ordered MoSe0.5Te1.5, 2D sheet, +1% uniaxial strain along a shortest lattice vector by DFT (PBE) -> in-plane transverse strain -0.234 %
MoTe2, 2D sheet, -2% uniaxial strain in its plane, at right angles to a shortest lattice vector by DFT (PBE) -> in-plane transverse strain 0.809 %
WSeTe, 2D sheet, +2% uniaxial strain in its plane, at right angles to a shortest lattice vector by DFT (PBEsol) -> in-plane transverse strain -0.297 %
WNbTe4, 2D sheet, +3% uniaxial strain in its plane, at right angles to a shortest lattice vector by DFT (PBEsol) -> in-plane transverse strain -1.046 %
ReMo2S5Se, 2D sheet, +1% uniaxial strain along a shortest lattice vector by DFT (PBEsol) -> in-plane transverse strain -0.219 %
ZrSnSe4, sheet, +4.8% uniaxial strain in its plane, at right angles to a shortest lattice vector by DFT (PBEsol) -> in-plane transverse strain -0.806 %
SnCuO2, 2D sheet, +2% uniaxial strain along a shortest lattice vector by DFT (PBEsol) (remark: doubtful) -> in-plane transverse strain -0.955 %
Sn3GeS8, sheet, +3% uniaxial strain along a shortest lattice vector by DFT (PBEsol) -> in-plane transverse strain -0.757 %
ordered In0.75Ga0.25Te0.5Se0.5, 2D sheet, +1% uniaxial strain in its plane, at right angles to a shortest lattice vector by DFT (PBEsol) -> in-plane transverse strain -0.253 %
B2PN, 2D sheet, -1.6% uniaxial strain along a shortest lattice vector by DFT (PBE) -> in-plane transverse strain 0.397 %
Mo3S4Te2, 2D sheet, -1.6% uniaxial strain along a shortest lattice vector by DFT (PBEsol) -> in-plane transverse strain 0.337 %
SnHfSe2S2, 2D sheet, -1.6% uniaxial strain in its plane, at right angles to a shortest lattice vector by DFT (PBE) -> in-plane transverse strain 0.381 %
As, 2D sheet, +3% uniaxial strain in its plane, at right angles to a shortest lattice vector by DFT (PBEsol) -> in-plane transverse strain -1.230 %
HfVS4, sheet, -0.8% uniaxial strain in its plane, at right angles to a shortest lattice vector by DFT (PBE) -> in-plane transverse strain 0.146 %
ReMoTe4, 2D sheet, +2.4% uniaxial strain along a shortest lattice vector by DFT (PBEsol) -> in-plane transverse strain -0.961 %
ordered W0.5Mo0.5O3, 2D sheet, +1.2% uniaxial strain along a shortest lattice vector by DFT (PBE) -> in-plane transverse strain -0.263 %